Crystal	Space group	System	Theory	Remark	Result
triclinic TaNb₃O₁₀	#1	neutral Ta-on-Nb antisite (site 3 of 3), 28-atom simulation cell	HSE06	-	calculated widest gap near the Fermi level 3.852 eV; calculated gap between filled and empty levels 3.852 eV
trigonal BaOsFeO₆	#149	-	PBEsol	doubtful	volume 13.9 Å³ per atom